Computed values

1. K3TaNbSbO9 (Amm2): PBEsol average distance d_avg from Sb to the 6 nearest atoms 1.995 Å